U₂Mo₂C₃ (C2/m, #12), (0 0 1)-oriented surface / GGA-PBEsol / E_vac − EF 3.83 eV
Lu2MoO6 (C2/c) / HSE / computed smallest valence-to-conduction band separation at the same k-point 3.19 eV
Rh2As (Fm-3m) / r²SCAN / heat of formation -0.52 eV per atom
MgBe₃O₄ (Pmn2₁, #31) / r²SCAN / computed smallest valence-to-conduction band separation at the same k-point 6.70 eV